Simulation summary

With DFT-PBEsol, we obtain for CdSnZn2Te4 (I-4) (+1.5% uniaxial strain along [001]) (remark: without LO-TO splitting) a highest Γ-point phonon frequency of 177 cm^-1.

Calculations on Be2Zn2STe3 (Pmm2, orthorhombic) with HISS yield a calculated minimum vertical band gap of 2.628 eV, a directionally averaged hole effective mass (harmonic mean) of 0.318 m₀, a polycrystalline shear modulus in the Voigt-Reuss-Hill approximation of 36.39 GPa, a VRH Young's modulus of 91.65 GPa, a Poisson's ratio (Voigt–Reuss–Hill average) of 0.259 and a longitudinal sound velocity vl (polycrystalline) of 4.692 km s⁻¹.

Calculations on LaFe2C2 (I4/mmm, tetragonal) ((001) in-plane biaxial strain of +4.5%) with DFT (LDA) yield a volume of 12 A^3/atom.

Calculations on TaWMo4 (Cmmm, orthorhombic) with PET-OMat-S (machine-learned potential) yield a frequency of the lowest Γ-point optical mode (negative values denote imaginary frequencies) of 138.5 cm^-1.

Calculations on SbN2F5 (Immm, orthorhombic) with PBEsol+D3 (remark: doubtful: it relaxed to a cell whose proportions differ from the given one's by over 8%; without LO-TO splitting) yield a highest Γ-point phonon frequency of 2312 cm^-1.

With DFT-PBEsol, we obtain for CoSi (Immm, orthorhombic) a frequency of the lowest Γ-point optical mode (negative values denote imaginary frequencies) of 173.5 cm^-1.

Calculations on Fe3Ge (Pm-3n, cubic) with r²SCAN+rVV10 (remark: doubtful: it includes the strain energy of another functional's geometry) yield a ΔHf of -0.1 eV atom⁻¹.

With SCAN, we obtain for TiCuZnIn (F-43m) a calculated band-gap energy of 0.0 eV.

Calculations on MgCu2Zn (P4/mmm, tetragonal) with r²SCAN+SOC (remark: doubtful) yield an average electron speed at the Fermi level of 12.17 10⁵ m/s.

With DFT-PBEsol, we obtain for LuO2 (P-1) a volume of 12 A^3/atom.

Calculations on Ca4SnN4 (P-1, triclinic) (fixed Ca4TiN4 cell) with PET-OMat-S (machine-learned potential) yield a frequency of the lowest Γ-point optical mode (negative values denote imaginary frequencies) of 112.1 cm^-1.

Calculations on Hf2WPd (P4/mmm) with DFT-PBEsol yield a frequency of the lowest Γ-point optical mode (negative values denote imaginary frequencies) of 94.64 cm^-1.

With PET-OMAD-S (machine-learned potential), we obtain for W3MoAl2C2 (P3m1, trigonal) a frequency of the lowest Γ-point optical mode (negative values denote imaginary frequencies) of 57.84 cm^-1.

Calculations on HfSn3Zr4N2 (Fmmm, orthorhombic) (fixed HfTi3Zr4N2 cell) with r²SCAN+SOC (remark: doubtful) yield a density of states N(E) averaged over approximately EF ± 0.2 eV of 0.453 states/eV per atom.

With DFT (r2SCAN), we obtain for luzonite-type In3GaAs4 (P-43m, cubic) a frequency of the lowest Γ-point optical mode (negative values denote imaginary frequencies) of 54.40 cm^-1, an average lattice thermal conductivity at room temperature of 17.58 W/(m·K) and a direction-averaged lattice contribution to the thermal conductivity at room temperature with every element isotopically pure of 17.62 W/(m·K). Experiment gives Ga0.25In0.75As (alloy, F-43m) a thermal conductivity of 0.08 W/(cm K) (polycrystal, 300 K).

With BEEF-vdW, we obtain for TaRhCoZn (I-4m2) (at 20 GPa) a density of states N(E) averaged over approximately EF ± 0.2 eV of 0.357 states/eV per atom and an average electron speed at the Fermi level of 5.313 10⁵ m/s.